ordered Ga₀.₂₅Al₀.₇₅P (#215), Pd interstitial (Pdᵢ), ordered alloy
functional: r²SCAN
shortest Pd–Al separation, defect charge +1: 2.50 Å